Calculated properties

r2SCAN+rVV10 gives C8H4N2S2 (space group P21/c) (remark: doubtful) an average electron effective mass of 6.17 m0. DFT-r2SCAN predicts that Zn$_{2}$AlNS$_{2}$ (space group Cmc2$_{1}$) has a theoretical E$_{gap}$ of 3.04 eV. DFT-PBEsol predicts that Ag$_{2}$SiSe$_{3}$ (space group Cc) (at 6 GPa) has a volume of 20.2 A^3/atom. DFT (LDA) predicts that BaSn (space group R-3m) (remark: doubtful: it includes the strain energy of another functional's geometry) has an energy relative to the P63/mmc phase of 190.2 meV atom⁻¹. DFT-r2SCAN predicts that CdMg5S5Se (space group P3m1) has an arithmetic mean of the Voigt and Reuss shear moduli of 19.54 GPa, an aggregate Young's modulus Y (VRH) of 52.78 GPa, a single-crystal elastic constant C11 of 87.11 GPa, a single-crystal elastic constant C12 of 48.85 GPa and a single-crystal elastic constant C13 of 42.05 GPa. rev-vdW-DF2 predicts that Li$_{2}$MoTe$_{4}$ (space group I-42m) has a formation energy from the elements of -0.29 eV per atom. DFT-PBEsol predicts that RuRhCo6 (space group Pmm2) (+1% biaxial strain in the (001) plane) has a volume of 11.4 A^3/atom. HSE06+D3 gives C$_{4}$H$_{4}$N$_{8}$O$_{2}$ (space group P2$_{1}$/c) (+1.2% uniaxial strain along [001]) a distance from nitrogen to the furthest atom in its first coordination sphere of 1.407 Å and an average transverse strain of -0.553 %. DFT-r2SCAN gives ThRhAs (space group F-43m) (on the lattice of ThRhSb) (remark: doubtful: the gap is so narrow that the bands may be inverted) an orientationally averaged effective hole mass (harmonic average) of 0.138 m0. DFT-r2SCAN predicts that Cr$_{2}$TaZrC$_{4}$ (space group P2/m) (remark: not the ground state) has a DOS near E$_{F}$ (about ±0.2 eV) of 0.346 states/eV per atom, an electron spin polarization in an energy window around E$_{F}$ of 56.59 %, an arithmetic mean of the Voigt and Reuss shear moduli of 181.9 GPa, an aggregate Young's modulus Y (VRH) of 439.1 GPa, a largest on-site spin moment of 2.314 μB and a Poisson's ratio (Voigt–Reuss–Hill average) of 0.207. N12 predicts that SrIn5O8 (space group F-43m) has a DOS near E$_{F}$ (about ±0.4 eV) of 0.095 states/eV per atom. PBEsol+DMFT predicts that VAsSiO (space group Pmma) has a max. long-lived d moment (PM state) of 1.692 μB and a maximum short-time (τ = 0) d-shell moment of 2.362 μB. DFT-PBEsol predicts that Ga2GeTe4 (space group I-4m2) has a volume of 26.5 A^3/atom. DFT-PBEsol predicts that ScCuSSe (space group C2/m) has a volume of 18.9 A^3/atom. DFT-HSE06 predicts that LaYO3 (space group P-6m2) (+0.8% biaxial strain in the (0001) plane) has a theoretical E$_{gap}$ of 3.18 eV. DFT-r2SCAN predicts that Ti$_{5}$Co$_{6}$Cu (space group Immm) (+3% uniaxial strain along [001]) has a DOS near E$_{F}$ (about ±0.4 eV) of 0.912 states/eV per atom, a strain energy E$_{s}$ of 3.797 meV atom⁻¹ and a uniaxial stress (tension positive) of 2.794 GPa. DFT-PBEsol predicts that MnCu$_{2}$ (space group P2$_{1}$/m) has a magnetic moment per atom of 0.00 μ_B/atom. DFT-r2SCAN gives Sn$_{2}$Ge$_{5}$Se$_{3}$Te$_{4}$ (space group Cm) (+3% biaxial strain in the (100) plane, other dimensions held) an average nearest-neighbor distance of 2.743 Å, a shortest Ge–neighbor distance in the first coordination shell of 2.602 Å and a distance from germanium to the furthest atom in its first coordination sphere of 3.732 Å. DFT-PBEsol gives ordered Mg$_{0.5}$Zn$_{1.5}$MnSSe$_{2}$ (space group Cm) (remark: doubtful) an average electron effective mass of 4.78 m0. DFT-PBEsol predicts that RuZrNbN$_{2}$ (space group R3m) (-2% uniaxial strain along [0001]) has a DOS near E$_{F}$ (about ±0.2 eV) of 0.599 states/eV per atom, a strain energy E$_{s}$ of 5.495 meV atom⁻¹ and a uniaxial stress (tension positive) of -6.955 GPa. DFT-PBEsol predicts that Ti$_{3}$GaVSe$_{8}$ (space group R3m) has a magnetic moment per atom of 0.15 μ_B/atom. PBEsol+SOC predicts that ordered Fe$_{2}$In$_{0.5}$Ga$_{0.5}$N (space group P-6m2) has a theoretical E$_{gap}$ of 0.00 eV. DFT-PBEsol gives Ti$_{3}$NbC$_{2}$N$_{2}$ (space group R-3m) (at 6 GPa) a DOS near E$_{F}$ (about ±0.2 eV) of 0.355 states/eV per atom. Hartree-Fock gives Pb$_{3}$Zn$_{3}$Se$_{5}$Te (space group P3m1) a theoretical E$_{gap}$ of 5.51 eV.